Computed values

PtCoMnMg [P-42m], biaxially strained by +2% in the (100) plane / AM05 / theoretical band-gap energy 0.00 eV
PtCsFrH2 [P4/nmm] / LAK / theoretical band-gap energy 1.57 eV
LiNbO3-type lithium tantalate, +3.38% [0001]/[11-20] shear strain / LAK / theoretical band-gap energy 4.52 eV [measured: unstrained LiTaO3 (R3c): band gap 4.7 eV]
Mg5BeNiSe8 [Immm] / PBE0 / theoretical band-gap energy 1.31 eV